Simulation summary

orthorhombic NdGaO3 (Pnma, #62), +3% biaxial strain in the (001) plane, other dimensions held
functional: MACE-MPA-0 (machine-learned potential)
energy relative to the unstrained cell: 22.68 meV/atom
mean in-plane stress, positive in tension: 9.275 GPa

orthorhombic Sr2Pd2Al (Fdd2, #43), -1% biaxial strain in the (001) plane
functional: PET-OMat-S (machine-learned potential)
energy relative to the unstrained cell: 1.297 meV/atom
mean in-plane stress, positive in tension: -0.836 GPa

rhombohedral In6GaAs6Sb (R3m, #160), +2.4% biaxial strain in the (0001) plane
functional: DFT-r2SCAN
energy relative to the unstrained cell: 11.38 meV/atom
mean in-plane stress, positive in tension: 2.585 GPa

tetragonal BaZn2Bi2 (I4/mmm, #139), +1% uniaxial strain along [110]
functional: BEEF-vdW
remark: doubtful: the k-mesh, or the interpolation on it, may be too coarse
energy relative to the unstrained cell: 0.183 meV/atom
uniaxial stress, positive in tension: 0.149 GPa